## AlNbO4 (I-4m2), -1% biaxial strain in the (001) plane
AM05 results
calculated minimum direct energy gap: 1.785 eV